First-principles data

r²SCAN+U gives Li2AgCu3O6 (space group C2/m) a D_calc of 5.58 g/cc and a decomposition energy (negative if stable) of 34 meV atom⁻¹. DFT-PBEsol gives Ca2MgB2N4 (space group I-42d) a D_calc of 2.55 g/cc and a decomposition energy (negative if stable) of 95 meV atom⁻¹. DFT (r2SCAN) gives Ni2Pd3 (space group P4/m) a D_calc of 10.85 g/cc, a decomposition energy (negative if stable) of 51 meV atom⁻¹, an E_coh per atom of 4.29 eV per atom and a density of states at the Fermi energy of 1.22 per eV per atom. r²SCAN+U gives Lu3Mn5O14 (space group R-3m) a D_calc of 7.38 g/cc and a decomposition energy (negative if stable) of 25 meV atom⁻¹.